Calculated properties

| formula | case | functional | remark | result |
|---|---|---|---|---|
| the reaction Mo(CH3)Cl2* → Mo(CH3)Cl* + Cl* on Mo(110) | - | r2SCAN+rVV10//rev-vdW-DF2 | this method puts whole depositions too far uphill | energy of reaction with all species adsorbed separately -0.79 eV |
| reaction CHCHCHCC* + O* → CCHCHCC* + OH* on the Ru(10-11) surface | - | optB88-vdW//rev-vdW-DF2 | not checked against measurements | energy of reaction with all species adsorbed separately 0.33 eV |
| reaction Rh(CH2CHCHCH2)(Cp)* → Rh(cyclo[CCHCHCHCH])(CH2CHCHCH2)* + H* on Rh(111) | - | optB88-vdW//rev-vdW-DF2 | this method puts whole depositions too far uphill | energy of reaction with all species adsorbed separately -0.76 eV |
| amorphous Si3N4 with 4.3 NH2 and 4.3 NH per 100 Å² of surface | reaction N-H* + MoO2(acac)2 → N-MoO2(acac)* + Hacac (MoO2(acac)2 = bis(acetylacetonato)dioxomolybdenum) at a full inhibitor layer of acetic acid (bound by AcOH + NH2* → C2H3O2* + NH3; 4.3 per nm²), surface cell area 1.16 nm² | r2SCAN+rVV10 | not checked against measurements; its edge-sharing tetrahedra may be unusually reactive; one patch of a glass that a learned potential made; the slab has a lower form | ΔE_rxn (separated reactants → adsorbed products) 0.00 eV; reaction energy between isolated reactants and isolated products 0.00 eV |
| amorphous SiO2 with 4.1×10¹⁴ OH/cm² | reaction [CH3O3S]* + Hf(NMe2)4 → NMe2* + [CH3O3S]Hf(NMe2)3 (Hf(NMe2)4 = tetrakis(dimethylamido)hafnium) at a full inhibitor layer of methanesulfonic acid (bound by MeSO3H + OH* → CH3SO3* + H2O; 3.4 per nm²), surface cell area 1.45 nm² | ωB97M-V//r2SCAN+rVV10 | not checked against measurements; one patch of a glass that a learned potential made; the slab has a lower form | ΔE_rxn (separated reactants → adsorbed products) -1.78 eV |
| the reaction CHCHCH* → C2H2* + CH* on Si-terminated TaSi2(10-12) | - | optB88-vdW//rev-vdW-DF2 | not checked against measurements | energy of reaction with all species adsorbed separately 0.21 eV |
| clean (110) surface of tungsten | reaction HfI4 → HfI3* + I* at a full inhibitor layer of aniline (bound by aniline → C6H6N* + ½ H2; 2.0 per nm²), less one molecule per cell,, surface cell area 1.48 nm² | r2SCAN+rVV10 | not checked against measurements | ΔE_rxn (separated reactants → adsorbed products) -4.82 eV |
| otherwise H-passivated Ge(001)-2×1 surface | reaction SiH2Cl* → SiH* + HCl(g) (elimination from an adsorbed fragment; the group's Cl leaves with one of its own H atoms) at the two atoms of one dimer (Ge-SiH2Cl and Ge-H), 2.56 nm² supercell | r2SCAN+rVV10 | not checked against measurements | reaction energy including product desorption 2.80 eV; E_rxn, adsorbed final state, no desorption 2.50 eV; ΔE_des of the gaseous product 0.29 eV |
| reaction cod* + O* → cyclo[CCH2CH2CHCHCH2CH2CH]* + OH* on Ir(111) | cod: 1,5-cyclooctadiene | rev-vdW-DF2 | not checked against measurements | energy of reaction with all species adsorbed separately -0.17 eV |
| Cl loss from adsorbed MoCl4 to give MoCl3* and Cl* on β-Mo2N(001) with Mo/N termination | - | RPBE//rev-vdW-DF2 | this method puts whole depositions too far uphill | energy of reaction with all species adsorbed separately 0.21 eV |
| reaction of Al(N(CH3)2)3* with TaF5* to form Al(N(CH3)2)3F* and TaF4* on Al-terminated Al3Ta(110) | - | r2SCAN+rVV10//rev-vdW-DF2 | this method puts whole depositions too far uphill | energy of reaction with all species adsorbed separately 0.11 eV |
| amorphous HfO2 with 6.7×10¹⁴ OH/cm² | reaction [C2H5O]* + HfCl4 → Cl* + [C2H5O]HfCl3 at a full inhibitor layer of ethanol (bound by EtOH + OH* → C2H5O* + H2O; 5.9 per nm²), less one molecule per cell,, surface cell area 1.19 nm² | optB88-vdW//r2SCAN+rVV10 | not checked against measurements; in the adsorbed product the ligand only bridges to the surface; one patch of a glass that a learned potential made | ΔE_rxn (separated reactants → adsorbed products) -1.52 eV |
| the reaction CH3CH* → CH3C* + H* on Al-terminated θ-CuAl2(001) | - | optB88-vdW//rev-vdW-DF2 | not checked against measurements | energy of reaction with all species adsorbed separately 0.29 eV |
| the reaction Al(CH3CH(CH2)CH3)3* + Ti(N(CH3)2)2Cl2* → Al(CH3CH(CH2)CH3)3Cl* + Ti(N(CH3)2)2Cl* on Al-terminated Al3Ti(110) | - | RPBE//rev-vdW-DF2 | this method puts whole depositions too far uphill | energy of reaction with all species adsorbed separately -0.46 eV |
| CH3CHCH* dissociation to CH3CHC* + H* on the CoAl(110) surface exposing both Al and Co | - | rev-vdW-DF2 | not checked against measurements | energy of reaction with all species adsorbed separately -0.48 eV |
| CH3C(CH3)NCH* dissociation to CH3C(CH3)NC* + H* on the NiSi(111) surface exposing both Ni and Si | - | r2SCAN+rVV10//rev-vdW-DF2 | not checked against measurements | energy of reaction with all species adsorbed separately 0.04 eV |
| reaction Ti(CH3CH(CH3)O)4* + H* → Ti(CH3CH(CH3)O)3* + CH3CH(CH3)OH* on Si-terminated C49-TiSi2(021) (axes a < c < b) | - | optB88-vdW//rev-vdW-DF2 | this method puts whole depositions too far uphill | energy of reaction with all species adsorbed separately 0.83 eV |
| Al-to-Sc ligand transfer on Al/Sc-terminated Al3Sc(111) (Al(CH3CH(CH2)CH3)3I* + ScI2* → Al(CH3CH(CH2)CH3)2I* + Sc(CH3CH(CH2)CH3)I2*) | - | optB88-vdW//rev-vdW-DF2 | this method puts whole depositions too far uphill; an adsorbate has partly split | energy of reaction with all species adsorbed separately -0.79 eV |
| the reaction CH3CH2CH2CH3* → CH3CH2CH2CH2* + H* on N/Ti-terminated TiN(100) | - | RPBE//rev-vdW-DF2 | not checked against measurements | energy of reaction with all species adsorbed separately 1.27 eV |
| reaction NbCp2* → Nb(Cp)* + (Cp)* on Si-terminated NbSi2(10-12) | - | RPBE//rev-vdW-DF2 | this method puts whole depositions too far uphill | energy of reaction with all species adsorbed separately -1.47 eV |
| decomposition SiCl2N(CH3)2* → SiClN(CH3)2* + Cl* over Si-terminated PtSi(011), indexed with b < a < c | - | RPBE//rev-vdW-DF2 | not checked against measurements | energy of reaction with all species adsorbed separately -0.43 eV |
| SiHBr_ads → SiBr_ads + H_ads on silicon-terminated tetragonal MoSi2(112) | - | rev-vdW-DF2 | not checked against measurements; the surface itself rearranges | energy of reaction with all species adsorbed separately -0.16 eV |
| (110) surface of RuAl with 4.0 terrace F per nm² | etch step *AlF + *F → AlF2(g) (the Al is an adatom, and takes F from the terrace), 1.00 nm² supercell | r2SCAN+rVV10 | not checked against measurements; its electronic state is in doubt; r2SCAN+rVV10's magnetism here may be an artefact | energy of reaction to the adsorbed products, desorption energy not included -0.44 eV |
| the reaction SiHCl* → SiH* + Cl* on Si-terminated Mo5Si3(110) | - | RPBE//rev-vdW-DF2 | not checked against measurements | energy of reaction with all species adsorbed separately -0.18 eV |
| Si(100)-(2×1) slab fully Cl-capped at the dimers, one Cl per dimer atom | etch step (*Si)SiCl3 + Cl(g) → *Si• + SiCl4(g) (Cl• breaking the last Si-Si back bond; once the site has reacted with 2 Cl2), 1.18 nm² supercell | r2SCAN+rVV10 | not checked against measurements; includes the strain of a crowded layer; its electronic state is in doubt; without the halogen atom's spin-orbit coupling | ΔE_rxn (separated reactants → adsorbed products, before desorption) -4.81 eV |